Calculated properties

formula	space group	case	theory	remark	result
Al<sub>4</sub>CN<sub>2</sub>O	I-42m, no. 121	C-site P, 1 in 5	HSE06	doubtful	calculated max. energy gap near E<sub>F</sub> 2.452 eV; total spin magnetic moment of the cell 0.250 μ_B; maximum local spin moment 0.004 μ_B
Sc<sub>4</sub>Au<sub>2</sub>AgGa	R-3m, no. 166	-	HSE06	-	average DOS within approximately ±0.2 eV of the Fermi level 0.485 states/eV per atom